gas-phase dissociative ionization e⁻ + SiH2F(NsBu2) → SiHF(NsBu2) + H⁺ + 2 e⁻ by PBE0-D3(BJ)//ωB97X-D3(BJ) (remark: not checked against measurements) -> reaction threshold energy from thermochemistry at 0 K 17.45 eV